alpha-Al2O3 (R-3c), hydrogen interstitial neighboring magnesium incorporated on the aluminum sublattice (H_i–Mg_Al), charge -1, spin 1/2, about C3 symmetry, nucleus: Al with 6 O at 1.86 to 1.98 Å, 3.66 Å from the atom with the most spin, mean of 3 alike by HSE06 (remark: this charge is never the stable one; the isotropic part lacks core polarization) => ²⁷Al principal hyperfine constant A_ii (smallest in magnitude) 4.41 MHz, intermediate-magnitude principal component of A(²⁷Al) 4.63 MHz, principal ²⁷Al hyperfine coupling of largest magnitude 6.59 MHz
wurtzite AlN (P63mc), P on N's site, charge +3, spin 1/2, about C1 symmetry, nucleus: Al with 4 N at 1.87 to 1.91 Å, 4.98 Å from the atom with the most spin by HSE06 (remark: a lower, rearranged state exists; the isotropic part lacks core polarization) => ²⁷Al principal hyperfine constant A_ii (smallest in magnitude) 6.36 MHz, intermediate-magnitude principal component of A(²⁷Al) 6.43 MHz, principal ²⁷Al hyperfine coupling of largest magnitude 12.3 MHz